DFT results

In7 Mg1 (space group Fm-3m, no. 225) by r²SCAN → intrinsic resistivity at 300 K 13.0 uOhm cm
Ge1 Ni1 Sc1 (space group Pnma, no. 62) by r²SCAN → intrinsic resistivity at 300 K 33.0 uOhm cm
Au4 Cd2 Sr1 (space group I4/mmm, no. 139) by r²SCAN → intrinsic resistivity at 300 K 14.0 uOhm cm
Rh2Zn11 (space group I-43m) by r²SCAN → intrinsic resistivity at 300 K 24.0 uOhm cm
Co3 Pd1 (space group P63/mmc, no. 194) by GGA-PBEsol → intrinsic resistivity at 300 K 2.8 uOhm cm
P1 Sb1 Ti1 Zr1 (space group P63mc, no. 186) by r²SCAN → intrinsic resistivity at 300 K 33.0 uOhm cm
hexagonal ZrP (space group P63/mmc) by r²SCAN → intrinsic resistivity at 300 K 30.0 uOhm cm
Sc2BC2 (space group I4/mmm) by r²SCAN → intrinsic resistivity at 300 K 20.0 uOhm cm
B2 C2 Lu1 (space group P4/mbm, no. 127) by r²SCAN → intrinsic resistivity at 300 K 19.0 uOhm cm
Mg1 Rh4 Y3 (space group R-3m, no. 166) by r²SCAN → intrinsic resistivity at 300 K 6.0 uOhm cm
Ba1 In9 Ir2 (space group P6/mmm, no. 191) by PBEsol with spin–orbit coupling → intrinsic resistivity at 300 K 41.0 uOhm cm
Cu1 La3 Mg3 Pt2 (space group P-62m, no. 189) by r²SCAN → intrinsic resistivity at 300 K 46.0 uOhm cm
Ca2 Ga1 Ni1 (space group R3m, no. 160) by r²SCAN → intrinsic resistivity at 300 K 25.0 uOhm cm
EuCu4P3 (space group P4/mmm) by GGA-PBEsol → intrinsic resistivity at 300 K 16.0 uOhm cm
Ta1 W1 (space group P21/m, no. 11) by PBEsol with spin–orbit coupling → intrinsic resistivity at 300 K 7.6 uOhm cm
Au2 Ho1 In1 (space group Fm-3m, no. 225) by r²SCAN → intrinsic resistivity at 300 K 19.0 uOhm cm
Au2 Si2 Sr1 (space group I4/mmm, no. 139) by r²SCAN → intrinsic resistivity at 300 K 17.0 uOhm cm
LaIr2GeSi (space group I4mm) by PBEsol with spin–orbit coupling → intrinsic resistivity at 300 K 22.0 uOhm cm
MgRu6P4 (space group P-6m2) by r²SCAN → intrinsic resistivity at 300 K 44.0 uOhm cm
hexagonal pentatitanium trisilicide by r²SCAN → intrinsic resistivity at 300 K 46.0 uOhm cm [observed: resistivity = 50 μΩ cm (hexagonal, 293 K)]
PtSi (space group I4/mcm) by PBEsol with spin–orbit coupling → intrinsic resistivity at 300 K 24.0 uOhm cm [observed: PtSi (Pnma): resistivity = 35 μΩ cm]
Al2 B1 La1 Ru2 (space group P4/mmm, no. 123) by r²SCAN → intrinsic resistivity at 300 K 28.0 uOhm cm
Cd2 Pd1 Sr1 (space group Cmcm, no. 63) by r²SCAN → intrinsic resistivity at 300 K 22.0 uOhm cm
Ba1 Pt2 (space group Fd-3m, no. 227) by r²SCAN → intrinsic resistivity at 300 K 29.0 uOhm cm